According to r²SCAN, Ca2AuGe3 (space group Fmmm, No. 69) has an imaginary part of the dielectric constant due to interband transitions at 0.5 eV of 18, an imaginary part of the dielectric constant due to interband transitions at 0.75 eV of 35, an imaginary part of the dielectric constant due to interband transitions at 1 eV of 21, an imaginary part of the dielectric constant due to interband transitions at 1.25 eV of 17, an imaginary part of the dielectric constant due to interband transitions at 1.5 eV of 13 and an imaginary part of the dielectric constant due to interband transitions at 2 eV of 15.
At the r²SCAN level, Mg3Ga5 (space group Cmcm, No. 63) shows an imaginary part of the dielectric constant due to interband transitions at 3 eV of 21 and an imaginary part of the dielectric constant due to interband transitions at 5 eV of 3.3.
According to r²SCAN, IrGa2 (space group Cmcm, No. 63) has an imaginary part of the dielectric constant due to interband transitions at 0.5 eV of 12, an imaginary part of the dielectric constant due to interband transitions at 0.75 eV of 11, an imaginary part of the dielectric constant due to interband transitions at 1 eV of 12, an imaginary part of the dielectric constant due to interband transitions at 1.25 eV of 14, an imaginary part of the dielectric constant due to interband transitions at 1.5 eV of 13 and an imaginary part of the dielectric constant due to interband transitions at 2 eV of 12.
According to r²SCAN, CaAg2In5 (space group Immm) has an imaginary part of the dielectric constant due to interband transitions at 0.5 eV of 46, an imaginary part of the dielectric constant due to interband transitions at 0.75 eV of 56, an imaginary part of the dielectric constant due to interband transitions at 1 eV of 74, an imaginary part of the dielectric constant due to interband transitions at 1.25 eV of 65, an imaginary part of the dielectric constant due to interband transitions at 1.5 eV of 46 and an imaginary part of the dielectric constant due to interband transitions at 2 eV of 23.
According to r²SCAN, BaAu12Al6 (space group R-3m, No. 166) has an imaginary part of the dielectric constant due to interband transitions at 3 eV of 5.9 and an imaginary part of the dielectric constant due to interband transitions at 5 eV of 4.6.
According to r²SCAN, Ca8RhSn2 (space group C2/m, No. 12) has an imaginary part of the dielectric constant due to interband transitions at 3 eV of 8.9 and an imaginary part of the dielectric constant due to interband transitions at 5 eV of 3.9.
According to r²SCAN, Ba2SrGe6 (space group Immm) has an imaginary part of the dielectric constant due to interband transitions at 3 eV of 12 and an imaginary part of the dielectric constant due to interband transitions at 5 eV of 7.1.
At the r²SCAN level, TaVCr4 (space group F-43m, No. 216) shows an imaginary part of the dielectric constant due to interband transitions at 3 eV of 27 and an imaginary part of the dielectric constant due to interband transitions at 5 eV of 13.
At the r²SCAN level, AgMnS2 (space group P63/mmc) shows an imaginary part of the dielectric constant due to interband transitions at 0.5 eV of 21, an imaginary part of the dielectric constant due to interband transitions at 0.75 eV of 3.8, an imaginary part of the dielectric constant due to interband transitions at 1 eV of 2.7, an imaginary part of the dielectric constant due to interband transitions at 1.25 eV of 4.2, an imaginary part of the dielectric constant due to interband transitions at 1.5 eV of 4.2 and an imaginary part of the dielectric constant due to interband transitions at 2 eV of 5.8.
According to r²SCAN, Mg6Rh2Cu (space group P-3m1) has an imaginary part of the dielectric constant due to interband transitions at 0.5 eV of 84, an imaginary part of the dielectric constant due to interband transitions at 0.75 eV of 40, an imaginary part of the dielectric constant due to interband transitions at 1 eV of 23, an imaginary part of the dielectric constant due to interband transitions at 1.25 eV of 13, an imaginary part of the dielectric constant due to interband transitions at 1.5 eV of 11 and an imaginary part of the dielectric constant due to interband transitions at 2 eV of 12.
At the r²SCAN level, Ba4PtGa3 (space group Pmm2, No. 25) shows an imaginary part of the dielectric constant due to interband transitions at 0.5 eV of 41, an imaginary part of the dielectric constant due to interband transitions at 0.75 eV of 26, an imaginary part of the dielectric constant due to interband transitions at 1 eV of 22, an imaginary part of the dielectric constant due to interband transitions at 1.25 eV of 17, an imaginary part of the dielectric constant due to interband transitions at 1.5 eV of 15 and an imaginary part of the dielectric constant due to interband transitions at 2 eV of 13.
At the r²SCAN level, ScRuIrSi2 (space group I-4m2, No. 119) shows an imaginary part of the dielectric constant due to interband transitions at 3 eV of 12 and an imaginary part of the dielectric constant due to interband transitions at 5 eV of 8.9.
At the r2SCAN+rVV10 level, Sr2CaPd3Sb4 (space group P-4m2, No. 115) shows an imaginary part of the dielectric constant due to interband transitions at 3 eV of 11 and an imaginary part of the dielectric constant due to interband transitions at 5 eV of 7.6.
According to r²SCAN, Ag3GaAl (space group Cmcm, No. 63) has an imaginary part of the dielectric constant due to interband transitions at 3 eV of 9.4 and an imaginary part of the dielectric constant due to interband transitions at 5 eV of 3.2.
At the r²SCAN level, Sc4IrPd2Ag (space group R-3m) shows an imaginary part of the dielectric constant due to interband transitions at 0.5 eV of 101, an imaginary part of the dielectric constant due to interband transitions at 0.75 eV of 44, an imaginary part of the dielectric constant due to interband transitions at 1 eV of 23, an imaginary part of the dielectric constant due to interband transitions at 1.25 eV of 14, an imaginary part of the dielectric constant due to interband transitions at 1.5 eV of 11 and an imaginary part of the dielectric constant due to interband transitions at 2 eV of 9.5.
At the r²SCAN level, MgPt6Cu (space group Fm-3m) shows an imaginary part of the dielectric constant due to interband transitions at 0.5 eV of 75, an imaginary part of the dielectric constant due to interband transitions at 0.75 eV of 77, an imaginary part of the dielectric constant due to interband transitions at 1 eV of 58, an imaginary part of the dielectric constant due to interband transitions at 1.25 eV of 34, an imaginary part of the dielectric constant due to interband transitions at 1.5 eV of 31 and an imaginary part of the dielectric constant due to interband transitions at 2 eV of 19.